| crystal | symmetry | system | functional | remark | result |
|---|---|---|---|---|---|
| an intermediate of the gas-phase ligand exchange Pt(CH2CHCH2)2 + AlH3 → PtH(CH2CHCH2) + AlH2(CH2CHCH2) | - | singlet, with both the old and the new bonds | ωB97X-D3(BJ) | - | entropy at 298 K and 1 bar relative to the separated reactants -142.3 J/(mol K); Pt-Al distance (additional bond between the two reactants) 2.60 Å; Pt-Al Mayer bond order (additional bond between the two reactants) 0.39; total Hirshfeld charge on the first reactant's atoms 0.19 e |
| reaction Ni(CH2CHCH2)(Cp)* → Ni(cyclo[CCHCHCHCH])(CH2CHCH2)* + H* on Al/Ni-terminated NiAl(110) precovered with 2.1 CH3CH(CH2)CH3 per nm² | - | supercell area of 0.94 nm² | harmonic transition-state theory on r²SCAN+rVV10//rev-vdW-DF2 | the same calculation in rev-vdW-DF2 missed its lab check on clean surfaces' barriers; may be too fast, as any rise to the separated fragments isn't counted | log10 of the forward rate constant in s⁻¹ (200 °C) 4.6; log10 of the forward rate constant in s⁻¹ (300 °C) 6.0; log10 of the forward rate constant in s⁻¹ (400 °C) 7.0; log10 of the reaction probability per collision from the gas (300 °C, if the layer doesn't block it) -4.1 |
| monoclinic HfO2 | P21/c | interstitial W, net spin 1 μB at charge +5 and 0 μB at charge +4 | HISS | the spin is unsure; an unsure charge correction | mass-weighted displacement ΔQ between the charge states (+5/+4) 1.93 amu^½ Å; largest displacement of an atom between the charge states (+5/+4) 0.10 Å |
| interfacial Mn replacing Al in the CSL-matched interface of NiAl(110) with a two-layer graphene stack | - | 1 solute per 1.04 nm², 9:20 surface-cell coincidence, twist 30°, graphene strain 0.8% and -1.2% | rev-vdW-DF2 | not checked against measurements; an idealized interface, with no sites tried inside the graphene | segregation energy from a substitutional site in bulk NiAl (negative if bound) (most stable site) 0.00 eV |